Calculated properties

ωB97M-V//ωB97X-D3(BJ) run on the gas-phase ion-pair formation e⁻ + AlMeCl2 → AlCl2⁻ + CH3⁺ + e⁻ (remark: not checked against measurements) finished: thermochemical threshold at 0 K = 10.97 eV